Calculated properties

formula  space group  system  method  electron affinity χ [eV]
InGaAlAs3  Imm2  (010) surface plane, d_slab = 6.2 Å  DFT (PBEsol)  4.77